Q: What does DFT-PBEsol give for Co₂Fe in #123?
A: The average phonon-limited current spin polarization is 96 %, the phonon-limited current spin polarization P, maximized over direction is 96 %, the magnitude of the average transport spin polarization (electron–phonon scattering only) is 96 % and the electron-phonon resistivity at room temperature along the direction of highest conductivity is 3.20 uOhm cm.

Q: What does DFT-PBEsol give for ZrMn4Ga4Al4 in I4/mmm?
A: The average phonon-limited current spin polarization is 14 %, the phonon-limited current spin polarization P, maximized over direction is 22 %, the magnitude of the average transport spin polarization (electron–phonon scattering only) is 14 % and the electron-phonon resistivity at room temperature along the direction of highest conductivity is 53.94 uOhm cm.

Task: estimate the DFT-PBEsol result for TiMn2Ga5 in I4/mmm.
Answer: average phonon-limited current spin polarization -30 %, phonon-limited current spin polarization P, maximized over direction 43 %, magnitude of the average transport spin polarization (electron–phonon scattering only) 30 % and electron-phonon resistivity at room temperature along the direction of highest conductivity 24.56 uOhm cm

Task: estimate the DFT-PBEsol result for rhombohedral Y2Fe17 in R-3m.
Answer: average phonon-limited current spin polarization 72 %, phonon-limited current spin polarization P, maximized over direction 76 %, magnitude of the average transport spin polarization (electron–phonon scattering only) 72 % and electron-phonon resistivity at room temperature along the direction of highest conductivity 147.83 uOhm cm

Q: What does DFT-PBEsol give for Fe2CoGa in F-43m?
A: The average phonon-limited current spin polarization is 71 %, the phonon-limited current spin polarization P, maximized over direction is 71 %, the magnitude of the average transport spin polarization (electron–phonon scattering only) is 71 % and the electron-phonon resistivity at room temperature along the direction of highest conductivity is 9.58 uOhm cm.

Q: What does DFT-PBEsol give for GaCo₆Mn₅ in #65?
A: The average phonon-limited current spin polarization is 72 %, the phonon-limited current spin polarization P, maximized over direction is 75 %, the magnitude of the average transport spin polarization (electron–phonon scattering only) is 72 % and the electron-phonon resistivity at room temperature along the direction of highest conductivity is 30.78 uOhm cm.

Task: estimate the DFT-PBEsol result for Mn₃LuB₂ in #191.
Answer: average phonon-limited current spin polarization 7 %, phonon-limited current spin polarization P, maximized over direction 45 %, magnitude of the average transport spin polarization (electron–phonon scattering only) 7 % and electron-phonon resistivity at room temperature along the direction of highest conductivity 18.82 uOhm cm

Task: estimate the DFT-PBEsol result for AgPt₄Fe₃ in #123.
Answer: average phonon-limited current spin polarization 76 %, phonon-limited current spin polarization P, maximized over direction 81 %, magnitude of the average transport spin polarization (electron–phonon scattering only) 76 % and electron-phonon resistivity at room temperature along the direction of highest conductivity 4.34 uOhm cm

Q: What does DFT-PBEsol give for Ga₆Fe₆Y in #71?
A: The average phonon-limited current spin polarization is 57 %, the phonon-limited current spin polarization P, maximized over direction is 77 %, the magnitude of the average transport spin polarization (electron–phonon scattering only) is 57 % and the electron-phonon resistivity at room temperature along the direction of highest conductivity is 11.66 uOhm cm.

Task: estimate the DFT-PBEsol result for Co₄Fe₅ in #139.
Answer: average phonon-limited current spin polarization 92 %, phonon-limited current spin polarization P, maximized over direction 94 %, magnitude of the average transport spin polarization (electron–phonon scattering only) 92 % and electron-phonon resistivity at room temperature along the direction of highest conductivity 2.60 uOhm cm

Task: estimate the DFT-PBEsol result for Au₄Mn in #87.
Answer: average phonon-limited current spin polarization 65 %, phonon-limited current spin polarization P, maximized over direction 66 %, magnitude of the average transport spin polarization (electron–phonon scattering only) 65 % and electron-phonon resistivity at room temperature along the direction of highest conductivity 4.11 uOhm cm

Task: estimate the DFT-PBEsol result for GaGd in #63.
Answer: average phonon-limited current spin polarization 23 %, phonon-limited current spin polarization P, maximized over direction 49 %, magnitude of the average transport spin polarization (electron–phonon scattering only) 23 % and electron-phonon resistivity at room temperature along the direction of highest conductivity 56.03 uOhm cm

Q: What does DFT-PBEsol give for Al₄Fe₅ in #139?
A: The average phonon-limited current spin polarization is 62 %, the phonon-limited current spin polarization P, maximized over direction is 64 %, the magnitude of the average transport spin polarization (electron–phonon scattering only) is 62 % and the electron-phonon resistivity at room temperature along the direction of highest conductivity is 23.41 uOhm cm.

Q: What does DFT-PBEsol give for ScMn4Ga4Al4 in I4/mmm?
A: The average phonon-limited current spin polarization is 1 %, the phonon-limited current spin polarization P, maximized over direction is 10 %, the magnitude of the average transport spin polarization (electron–phonon scattering only) is 1 % and the electron-phonon resistivity at room temperature along the direction of highest conductivity is 43.26 uOhm cm.

Q: What does DFT-PBEsol give for Al₈Fe₄Sc in #139?
A: The average phonon-limited current spin polarization is 30 %, the phonon-limited current spin polarization P, maximized over direction is 59 %, the magnitude of the average transport spin polarization (electron–phonon scattering only) is 30 % and the electron-phonon resistivity at room temperature along the direction of highest conductivity is 17.99 uOhm cm.

Q: What does DFT-PBEsol give for Co2B in I4/mcm?
A: The average phonon-limited current spin polarization is 78 %, the phonon-limited current spin polarization P, maximized over direction is 84 %, the magnitude of the average transport spin polarization (electron–phonon scattering only) is 78 % and the electron-phonon resistivity at room temperature along the direction of highest conductivity is 11.40 uOhm cm.

Task: estimate the DFT-PBEsol result for CoFe₈ in #139.
Answer: average phonon-limited current spin polarization 35 %, phonon-limited current spin polarization P, maximized over direction 36 %, magnitude of the average transport spin polarization (electron–phonon scattering only) 35 % and electron-phonon resistivity at room temperature along the direction of highest conductivity 7.02 uOhm cm

Q: What does DFT-PBEsol give for Ni in Fm-3m?
A: The average phonon-limited current spin polarization is 73 %, the phonon-limited current spin polarization P, maximized over direction is 73 %, the magnitude of the average transport spin polarization (electron–phonon scattering only) is 73 % and the electron-phonon resistivity at room temperature along the direction of highest conductivity is 1.70 uOhm cm.

Task: estimate the DFT-PBEsol result for Fe₁₄TiSi in #65.
Answer: average phonon-limited current spin polarization 12 %, phonon-limited current spin polarization P, maximized over direction 25 %, magnitude of the average transport spin polarization (electron–phonon scattering only) 12 % and electron-phonon resistivity at room temperature along the direction of highest conductivity 20.31 uOhm cm

Task: estimate the DFT-PBEsol result for Al₄Ga₄Mn₄Y in #139.
Answer: average phonon-limited current spin polarization 21 %, phonon-limited current spin polarization P, maximized over direction 23 %, magnitude of the average transport spin polarization (electron–phonon scattering only) 21 % and electron-phonon resistivity at room temperature along the direction of highest conductivity 40.47 uOhm cm

Q: What does DFT-PBEsol give for L10 iron palladium?
A: The average phonon-limited current spin polarization is 88 %, the phonon-limited current spin polarization P, maximized over direction is 90 %, the magnitude of the average transport spin polarization (electron–phonon scattering only) is 88 % and the electron-phonon resistivity at room temperature along the direction of highest conductivity is 2.28 uOhm cm.

Q: What does DFT-PBEsol give for Al₄Co₅Mn in #123?
A: The average phonon-limited current spin polarization is -67 %, the phonon-limited current spin polarization P, maximized over direction is 71 %, the magnitude of the average transport spin polarization (electron–phonon scattering only) is 67 % and the electron-phonon resistivity at room temperature along the direction of highest conductivity is 10.32 uOhm cm.

Task: estimate the DFT-PBEsol result for Co₄GdB₄ in #137.
Answer: average phonon-limited current spin polarization 36 %, phonon-limited current spin polarization P, maximized over direction 36 %, magnitude of the average transport spin polarization (electron–phonon scattering only) 36 % and electron-phonon resistivity at room temperature along the direction of highest conductivity 62.49 uOhm cm

Q: What does DFT-PBEsol give for Pd₅Fe₃ in #65?
A: The average phonon-limited current spin polarization is 93 %, the phonon-limited current spin polarization P, maximized over direction is 95 %, the magnitude of the average transport spin polarization (electron–phonon scattering only) is 93 % and the electron-phonon resistivity at room temperature along the direction of highest conductivity is 2.70 uOhm cm.